DFT results

rocksalt SrO (210), SrO termination above SrO, from the bulk band edges | HSE06 | E_vac − E_VBM: 4.59 eV
AlYS3 (121) (Pnma), S (out of 3 S) termination above 2 S (out of 3 S) and S, from the bulk band edges | r2SCAN | E_vac − E_VBM: 6.22 eV